DFT results

* TiSiO4 (space group I41md), (110) surface, 4.4 Å film: RPBE electron affinity 4.57 eV
* ordered Ga0.5Al0.5 (100) surface (space group No. 65), d_slab = 10.1 Å: DFT (PBEsol) DOS near EF (about ±0.2 eV) 0.408 states/eV per atom